DFT results

Within r2SCAN meta-GGA, ordered Ta0.5Nb0.5 [R-3m, rhombohedral] is found to have a calculated band gap of 0.00 eV.